Computed values

- first transition state in the aqueous cleavage of the Hf-N bond of HfF3-NH2 (a cluster model of the oxidised surface of a nitride of Hf) by HF with H3O⁺, 3 further explicit waters, etchant at 1 mol/L, its parts already together, a path on which the metal first binds the new group; at this point: Hf-F forms and H transfer: ωB97M-V/SMD//B3LYP-D4 Hf-N Wiberg bond order (bond to the leaving group) 0.42, intrinsic atomic orbital charge on the central Hf 1.85 e, intrinsic atomic orbital charge on the leaving N -0.77 e, Hf-F Wiberg bond order (forming bond) 0.12
- the second transition state in the aqueous cleavage of the Hf-N bond of Hf(OH)3-NHHf(OH)3 (a cluster model of the oxidised surface of a nitride of Hf) by H3PO4, 3 further explicit waters, etchant at 1 mol/L, a path on which the metal first binds the new group; at this point: Hf-O forms: ωB97M-V/SMD//B3LYP-D4 Hf-N Wiberg bond order (bond to the leaving group) 0.51, intrinsic atomic orbital charge on the central Hf 1.71 e, intrinsic atomic orbital charge on the leaving N -0.95 e, Hf-O Wiberg bond order (forming bond) 0.11